{"compound": "interstitial oxygen near the SiO2/Si(110) heterointerface", "system": "4.8 Å into the amorphous SiO2 from interface 1, bonded to 2 Si at charge 0, bonded to 2 Si at charge -2, Fermi level at the VBM of Si, against O2 molecules", "method": "HSE06", "remark": "one site in one model; the defect moves or rebonds away from this site; not checked against measurements", "formation energy (q = 0) [eV]": 1.29}
{"compound": "amorphous In-Zn oxide (In:Zn = 1:1)", "system": "O atom (neighbours Zn at 1.92 Å (which has 4 O), Zn at 2.01 Å (4 O), In at 2.22 Å (5 O), In at 2.27 Å (6 O)), defect-free, quenched sample 7, 1 eV broadening, energy scale calibrated to ZnO's measured peak", "method": "r2SCAN with half a core hole", "remark": "not checked against measurements; a learned potential made the glass", "peak absorption cross section at the oxygen K edge (1st peak out of 3) [Mb]": 0.82, "oxygen K-edge photoabsorption cross section at peak 2 of 3 [Mb]": 1.24, "O K-edge XAS peak height (absolute cross section, 3rd of 3 peaks) [Mb]": 0.66}
{"compound": "corundum (Al2O3)", "system": "Tc-on-Al substitution, charge +1, spin 3/2, about C3 symmetry, nucleus: Al with 6 O at 1.82 to 2.01 Å, 2.86 Å from the atom with the most spin, mean of 3 alike", "method": "r2SCAN on HSE06 geometries", "remark": "the isotropic part lacks core polarization", "²⁷Al Fermi contact coupling A_iso [MHz]": 5.59, "²⁷Al dipolar hyperfine coupling b (A_∥ = a_iso + 2b) [MHz]": 0.84}
{"compound": "CHNH* splitting into CH* and NH* on the (110) facet of D0₂₃-ZrAl3, Al-terminated", "method": "optB88-vdW//rev-vdW-DF2", "remark": "the same calculation in rev-vdW-DF2 missed its lab check", "forward barrier E_a,fwd, referenced to the adsorbed reactant [eV]": 0.72}
{"compound": "reaction [CH3][N]1[SiH]2[N]([CH3])[C]12[CH3]* → cyclo[C(CH3)N(CH3)SiHN(CH3)]* on Co(0001)", "method": "r2SCAN+rVV10//rev-vdW-DF2", "remark": "not checked against measurements", "surface reaction energy ΔE, each adsorbate in its own cell [eV]": 0.47}
{"compound": "bare tetragonal SrTiO3(001), SrO-ended", "system": "ordered monolayer of the phosphonic acid C6H7O3P (R-PO(OH)2 → RPO3H* + H*, R = phenyl, H* on a surface anion)", "method": "r2SCAN+rVV10 on rev-vdW-DF2 geometries", "remark": "this kind of calculation missed its lab check; at one density or more, protons moved, so the layer isn't quite the equation's product; at one density or more, includes a rearrangement of the surface", "energetically most favorable coverage on a per-molecule basis (out of 2.2, 3.3 and 4.95) [molecules/nm²]": 2.20}
{"compound": "antiparallel two-layer stack with SnSe2 below, CdCl2 above and atomic planes ordered AbC BaC from the bottom up", "system": "sites lettered from the bottom, anions in capitals, strained to a common lattice", "method": "rev-vdW-DF2", "remark": "not checked against measurements", "Δφ (electrostatic potential in vacuum, above minus below) [mV]": 66.3, "wavenumber of the rigid-layer shear mode [cm-1]": 14.9, "layer-breathing mode (LBM) frequency for rigid layers [cm-1]": 28.2}
{"compound": "InGaZnO4 in the amorphous state", "system": "Zn atom (with a share of the trapped electrons; neighbours O at 1.98, 2.01 and 2.10 Å; nearest metal Ga at 2.50 Å; 1.64 Å from the defect) at an O vacancy with one H 2.2 Å away (charge -1; as H on metal; the missing O was bonded to 1 Ga and 2 Zn; the metals nearest to the vacant site are Zn at 1.6 Å, Ga at 1.7 Å, Zn at 1.7 Å, Zn at 2.7 Å and Zn at 3.3 Å)", "method": "HSE06 ΔSCF on r2SCAN geometries", "remark": "not checked against measurements; a learned potential made the glass; it may ionize in a larger cell; metals trap two of the electrons, and in HSE06 such forms are almost never as stable as charge +1; without the cell's charged background, about 0.2 eV higher per unit of positive charge", "ΔBE(Zn 2p) relative to the Zn mean in the defect-free film [eV]": 0.02}